Formula, Symmetry, Case, Functional, Remark, Result
amorphous 1:4:1 indium-gallium-zinc oxide, -, "Ga atom (bonded to 4 O at 1.82 to 1.93 Å), defect-free, quenched sample 6", LAK on r2SCAN geometries, "such values missed their lab check; a learned potential made the glass; the sign means little, as η is near 1", C_Q(⁷¹Ga) -19.7 MHz
an extra Cl atom in amorphous W2C, -, "mean over cells, most stable site half filled in equilibrium with ideal Cl2 gas", PBEsol on rescaled r2SCAN geometries, "not checked against measurements; a most stable site has a host atom moved to another place, and a lower one may have been missed; a site's energy may be too low, if the glass itself settled; a learned potential made the glass", decimal logarithm of the gas-phase pressure in bar at 25 °C 60.7; decimal logarithm of the gas-phase pressure in bar at 100 °C 50.5; decimal logarithm of the gas-phase pressure in bar at 400 °C 32.2
amorphous HfO2 layer between (001)-oriented Ti3AlC electrodes, -, O atom (bonded to 1 Ti at 2.01 Å and 2 Hf at 2.02 to 2.16 Å; 2.8 Å from the defect's centre; 2.2 Å into the amorphous HfO2 from the electrode's outer plane) at C on O's site (0.4 Å outside the electrode's outer plane) in a stack, LAK ΔSCF on r2SCAN geometries, atoms' shifts narrowly missed their lab check; one small model of the interface; includes a wider rearrangement of the stack; atoms move off their sites; the stack's own moments are left out; the oxide's binding energies are probably too high, "O 1s core-electron binding energy (CEBE) from the Fermi level, with one-line calibration to experiment 530.80 eV"
rutile tin(IV) oxide, -, "(Ga_Sn + Ga_Sn) complex, charge -1, spin 1/2, about Cs symmetry, nucleus: Ga with 6 O at 1.94 to 2.17 Å, part of the defect, 2.17 Å from the atom with the most spin", PBEsol on HSE06 geometries, the isotropic part lacks core polarization, A_iso(⁶⁹Ga) -46.0 MHz; anisotropic part (A∥ − a_iso)/2 of the ⁶⁹Ga hyperfine interaction -0.63 MHz
amorphous Si3N4 with 4.3 NH2 and 4.3 NH per nm², -, "etch step (*N)2(*NH)Si(NH2) + HF(g) + HF(g) → (*N)2SiF(NH2)···*NH2 + HF(g) (HF adding across the Si-N back bond (to *NH), with a second HF as the proton's relay), at the Si that starts bonded to N at 1.71, N at 1.71, N at 1.81 and N at 1.85 Å, 1.16 nm² cell", HSE06-D3(BJ)//r2SCAN+rVV10, "r2SCAN+rVV10 missed its lab check on barriers; a higher saddle may lie on the way; a proton is already shared or passed in the adsorbed state; its edge-sharing tetrahedra may be unusually reactive; one patch of a glass that a learned potential made; one site of one small amorphous model; other bonds change too; the saddle covers only a later part of the step; the surface is metastable, as it has a lower form", forward barrier from the adsorbed state 1.22 eV
"hydroxylated α-cristobalite SiO2(101) (single silanols, 4.9 OH/nm²)", -, "band of the rock of CH3 bonded to C (mixed with the Si-O stretch of O bonded to Mo and Si; Mo-O stretch of O bonded to Mo and Si; the lower in wavenumber of 2 such; one mode per cell) at the reacting site after the step O-MoCl4* + AlEt3 → O-MoEtCl3* + AlEt2Cl (earlier: MoCl5 binds at O-H and loses Cl as HCl), 1.6 nm² cell", r2SCAN+rVV10, the product may have lower forms, band composition (share of the assigned motion) 29 %
2H-WS2, P63/mmc, "vacancy of S next to a vacancy of W, 2H polytype, at the measured lattice, charge -2, atom: W with 5 S at 2.27 to 2.40 Å, 2.4 Å from the defect", r2SCAN, the ground state's spin is unsure, ground-state q_Bader(W) 1.23 e; Δq_Bader(W) relative to the pristine bulk -0.13 e
Ru(0001) surface with a 1/4 ML p(2×2) oxygen adlayer in hcp hollow sites, -, "C atom (in a molecule with no bond to the surface; bonded to 3 H and Si; 1.5 Å above the adsorbate-free surface's top heavy atom) of intact adsorbed SiMe3(OMe), coverage 0.99 per nm²", r2SCAN on r2SCAN+rVV10 geometries, -, "Bader atomic charge q(C) in the electronic ground state -0.73 e; net Bader charge of the core-ionized carbon atom, core-hole charge included -1.46 e; change in adsorbate Bader electron population from the ground state to the core-hole state (overestimates electron transfer) 0.34"
interstitial C near the interface of nitrided SiO2 on 4H-SiC(11-20), -, "0.9 Å into the 4H-SiC from interface 2, bonded to 1 O at charge +2, bonded to 1 N + 3 Si at charge -2", HISS, one site in one model; includes a wider rearrangement of the stack; the same calculation in HSE06 missed its lab check, thermodynamic charge-state transition energy (-1/-2) measured from the valence band top of 4H-SiC 3.64 eV
Si4O5N2 in non-crystalline form, -, "reaction Si-O + HBr → Si-Br + H-O of one molecule with one Si-O bond, at one 1.66 Å bond picked as typical, with the attacked Si bonded to 3 O and 1 N, and the leaving O to 2 Si at an angle of 93° to the bond", rev-vdW-DF2 on r2SCAN+rVV10 geometries, "barely checked against measurements; a learned potential made the glass; probably about 0.2 eV too low, to judge by coupled cluster on molecules; the attacked bond doesn't fully break", TS energy (relative to the isolated molecule and bare glass) 2.06 eV; energy barrier relative to the most stable pre-reaction complex at the bond 0.68 eV
amorphous 3:2:1 indium-gallium-zinc oxide, -, "O atom (bonded to 2 In and 2 Ga; 2.72 Å from the defect) at an O vacancy holding two H (charge 0; as two H on metals; the missing O was bonded to 2 In, 1 Ga and 1 Zn; nearest metals Zn at 1.7 Å, Ga at 2.0 Å, In at 2.8 Å, In at 2.8 Å and In at 3.2 Å)", LAK on r2SCAN geometries, such values missed their lab check; a learned potential made the glass; includes a lasting rearrangement of the glass, ¹⁷O quadrupole coupling C_Q (eQV_zz/h) -2.21 MHz
zinc-blende GaP, F-43m, "N on P's site next to a vacancy of P, charge +1, C1 symmetry", r2SCAN, -, minimum N-Ga bond distance at the defect in the 64-site cell with one k-point 1.957 Å; net μ_spin 0 Bohr magnetons
amorphous In-Zn oxide (In:Zn = 1:2), -, "Zn atom (bonded to 4 O at 1.94 to 2.05 Å) (the higher in coupling of 2 such), defect-free, quenched sample 5", r2SCAN with semicore states, such values missed their lab check; a learned potential made the glass, zinc-67 quadrupolar coupling C_Q -12.5 MHz
CuAu-I ordered In0.5Ga0.5As, "P-4m2, no. 115", "(Si_In + H_i) complex, In and Ga in alternate (001) planes (the real alloy is mostly random), charge 0, Cs symmetry, local vibrational mode: the highest of 5, mainly a stretch of Si-H", PBEsol at r2SCAN's lattice, -, vibrational wavenumber in the harmonic approximation using a cell with 64 sites and a single k point 1805 cm^-1
pristine 4H-SiC(11-20) slab after HBr adsorption at 3.7 per nm², -, 1.07 nm² cell, r2SCAN+rVV10, this method missed its lab check on level shifts, E_v of the slab's upper half relative to E_vac -6.22 eV; conduction band minimum of the slab's upper half relative to vacuum -4.28 eV
first transition state of the Si-N bond-breaking wet-etch reaction of Si(NHSiH3)(OH)2-NHSiH3 (SiN_x cluster model) with aqueous H2F3⁻, -, "3 further explicit waters, etchant at 1 mol/L, associative path; at this point: Si-F forms and H transfer", ωB97M-V/SMD//B3LYP-D4, -, Wiberg bond index of the Si–N bond to the leaving group 0.50; IAO partial charge of the central Si 1.83 e; q_IAO(leaving N) -0.96 e; WBI of the forming Si–F bond 0.13